First-principles data

We ran DFT (PBEsol) on the neutral Ca_i defect in Ca-Mg-La compound Ca3Mg4La (space group P4/mmm, no. 123) (pure-element reservoirs, 32-atom supercell) and found that its ΔEf is 2.1 eV.